Crystal	Space group	Theory	Result
monoclinic NbMn₂Ba₃O₉	C2/m	r²SCAN+U	mean Bader basin volume (Ba) 20.3 Å³; mean Bader basin volume (Mn) 7.5 Å³; mean Bader basin volume (Nb) 8.8 Å³; mean Bader basin volume (O) 12.1 Å³
AcAsO	Cmcm	r²SCAN	volume 22.2 Å³ per atom
tetragonal Sn₂GaCa	I4/mmm	r²SCAN	mean Bader charge (Ca) 1.31 e; mean Bader charge (Ga) -0.32 e; mean Bader charge (Sn) -0.50 e
K3ZnNi2F9	P-3m1	r²SCAN+U	electron effective mass 4.20 electron masses